First-principles data

## WVO4 (No. 65), uniaxial strain ∥ [010]: -1%
GGA-PBE results
magnetic moment per atom: 0.35 μB per atom

## manganese sulfide (No. 119), ε_biax = +2% in the (001) plane
r2SCAN+rVV10 results
magnetic moment per atom: 0.00 μB per atom

## Ca2MnP2O9 (C2/c)
r2SCAN meta-GGA results
magnetic moment per atom: 0.21 μB per atom

## Y2CrMnO6 (No. 187), ε_biax = +2.4% in the (10-10) plane
GGA-PBE results
magnetic moment per atom: 0.70 μB per atom

## Lu3V3C5 (No. 194)
GGA-PBE results
magnetic moment per atom: 0.00 μB per atom

## GdAuAs (No. 62)
PBE+U results
magnetic moment per atom: 2.42 μB per atom

## KLaFeTaO6 (F-43m)
r2SCAN meta-GGA results
magnetic moment per atom: 0.50 μB per atom

## VNbO4 (No. 119), uniaxial strain ∥ [001]: -1.5%
GGA-PBE results
magnetic moment per atom: 0.31 μB per atom